beta-dialuminium titanium pentaoxide
functional: r2SCAN with independent particles and HSE06's gap, at long wavelengths
Δn(ω→0) in the IPA: 0.102
static refractive index in the independent-particle approximation: 1.91
experiment: refractive index 2.025 (at 589 nm, least principal value)

KHoTi2O6 in No. 12
functional: HSE06 hybrid DFT
remark: 4f levels left out
computed bandgap: 3.73 eV

SbAsP2 in Cm
functional: HSE06 hybrid DFT
computed bandgap: 0.59 eV

ScZr3Ni2 in No. 42
functional: r2SCAN meta-GGA
average 700–1350 nm optical absorption per particle volume for a small spherical nanoparticle in water: 3.8 μm² per μm³
average 400–700 nm optical absorption per particle volume for a small spherical nanoparticle in water: 15.7 μm² per μm³

TaPd2 in Immm
functional: r2SCAN meta-GGA
⟨ε2^inter⟩ (λ = 800–2500 nm): 21.9
average 700–1350 nm optical absorption per particle volume for a small spherical nanoparticle in water: 5.4 μm² per μm³
average 400–700 nm optical absorption per particle volume for a small spherical nanoparticle in water: 11.1 μm² per μm³

Tl2TeBr6 in No. 225
functional: r2SCAN+rVV10
E_f: -0.67 eV/atom

PdPtPo2 in No. 164
functional: DFT (PBE)
density: 12.41 g/cm³
cohesive energy Ec: 3.73 eV/atom
D(EF): 0.56 per eV per atom

K3BaMgSi in No. 129
functional: r2SCAN, with faces that a learned potential relaxed and DFT didn't
5 nm particle formation energy from slabs optimized with a machine learning potential rather than DFT: -0.086 eV/atom

V4MoO13 in No. 6
functional: r2SCAN meta-GGA
E_f: -2.37 eV/atom

Ca2SiI6 in No. 148
functional: r2SCAN+rVV10
E_f: -1.24 eV/atom

HfPdGe in No. 216
functional: r2SCAN+rVV10
mean atomic volume: 18.7 Å³ per atom

Rb2Au3Sb in No. 160
functional: DFT (PBE)
E_f: -0.34 eV/atom

CaY2Te2Br4 in No. 12
functional: r2SCAN meta-GGA
maximum eigenvalue of the hole effective-mass tensor: 49.58 mₑ
m*_DOS,h: 2.15 mₑ
energy separation to the next band at the valence band maximum: 0.49 eV
smallest energy separation to the next band among states near the valence band maximum: 0.28 eV
maximum-to-minimum intralayer mh* ratio: 9.3
minimum in-plane hole mass mh*: 0.29 mₑ

LaCdAsI2 in R3m
functional: r2SCAN+rVV10
density: 5.44 g/cm³
E_hull (compound itself excluded from the hull): 167 meV/atom
cohesive energy Ec: 3.40 eV/atom

La3ThO4F5 in No. 215
functional: HSE06 hybrid DFT
computed bandgap: 6.23 eV

Sr2Pd2Zn in No. 71
functional: r2SCAN meta-GGA
mean atomic volume: 24.0 Å³ per atom

Li2SrNb2O7 in I4/mmm
functional: DD-r2SCANH with spin-orbit coupling
computed bandgap: 3.79 eV

MgSn3Te4 in I4/mmm
functional: HSE06 with spin-orbit coupling
Eg (HSE06+SOC): 0.00 eV
E_inv (HSE06, negative for inverted bands): -0.09 eV
HSE06 topological band gap: 0.00 eV

CaTh2S3 in No. 139
functional: r2SCAN+rVV10
net magnetization: 0.00 μ_B/atom

BaHoNi2O6 in No. 123
functional: r2SCAN meta-GGA
remark: 4f moments left out
maximum atomic magnetic moment μ_max: 0.70 Bohr magnetons
volume magnetization μ0M: 0.11 T
absolute DOS spin polarization at EF: 96 %
energy of the lowest non-ferromagnetic order relative to the ferromagnetic state: 30 meV per magnetic atom

CsCrCl3 in I4/mcm
functional: HSE06+D3
net magnetization: 0.00 μ_B/atom

Tl2Cu2ThTe4 in C2/m
functional: r2SCAN+rVV10
mean atomic volume: 29.9 Å³ per atom

Sr2Cu2Ga in P-3m1
functional: isotropic Eliashberg theory in PBEsol
Tc (isotropic Migdal–Eliashberg): 0.0 K

SrAu5 in F-43m
functional: r2SCAN, from the optical spectrum
intraband plasma energy ħω_p: 4.33 eV